* pristine Ge(100) in the p(2×2) buckled-dimer reconstruction after an uptake of 1.6 HBr nm⁻², recoil ejection of Br from the surface, outermost Br atom with 1 Br-Ge bond to the surface, recoil along the outward surface normal, 1.28 nm² cell, 0 K: DFT (r2SCAN) length of its Br-Ge bond to the surface (before the kick) 2.34 Å, Bader charge of the kicked Br (before the kick) -0.46 e